{"formula": "HfTi7C2N2", "sg": "Pmm2", "case": "F substituting for N (next to 2 Hf and 4 Ti), 1 in 6", "xc": "TASK", "density of states within about 0.4 eV of the Fermi level [states/eV per atom]": 0.480}
{"formula": "Zr2Rh2Au", "sg": "P4/mbm", "xc": "DFT-r2SCAN", "lattice constant a [Å]": 7.401, "lattice constant c [Å]": 3.273}
{"formula": "Cs3AgF4", "sg": "Immm", "xc": "r2SCAN+rVV10", "volume [Å³ per atom]": 23.4}
{"formula": "Hf2Co2Au", "sg": "P4/mbm", "xc": "DFT-r2SCAN", "lattice constant a [Å]": 7.018, "lattice constant c [Å]": 3.169, "density [g/cm³]": 14.30, "mean distance to the nearest neighbour [Å]": 2.596, "shortest distance between two atoms [Å]": 2.557}